| compound | symmetry | case | functional | remark | result |
|---|---|---|---|---|---|
| Ti6Sn2O | Fm-3m | - | PBEsol+DMFT | - | calculated VBM–CBM gap 0.0 eV |
| In2AsAlSb4 | Pm | - | LDA | without LO-TO splitting | highest Γ-point phonon frequency 320 1/cm |
| Zn$_{2}$SSe | C2 | - | r2SCAN | - | frequency of the highest optical mode at Γ in the computed cell 307.6 1/cm |
| ScPt2Zn | I4/mmm | -2.25% uniaxial strain along [100] | HSE06 | - | cell volume per atom 16 Å3/atom |